DFT results

Within r²SCAN+rVV10, a surface N atom (bonded to 5 Ti, and to Si of the adsorbate; 0.3 Å above the adsorbate-free surface's top heavy atom) beside the adsorbed product of the step SiMe3(NHSiMe3) → SiMe3* + NHSiMe3* on bare TiN(100) (coverage 0.86 per nm²) (remark: the program warned about the relaxation's electronic state; the product may have lower forms) is found to have a smallest bond length d(N–Ti) of 2.24 Å, a maximum N–Ti bond length of 2.43 Å and a substrate–adsorbate bond distance d(N–Si) of 1.75 Å.